Crystal & Symmetry & Case & Theory & Remark & Result \\
\hline
TaMoN2 & P-3m1 & +0.8% biaxial strain in the (10-10) plane & BLYP & - & DOS within ~0.2 eV of E$_{F}$ 0.443 states/eV per atom; average electron speed at the Fermi level 5.561 10⁵ m/s; strain energy per atom 2.652 meV per atom; mean biaxial stress (tension positive) 4.874 GPa \\
CuPt-ordered Ga$_{2}$AsSb & - & - & RPBE & doubtful & DOS within ~0.2 eV of E$_{F}$ 0.032 states/eV per atom \\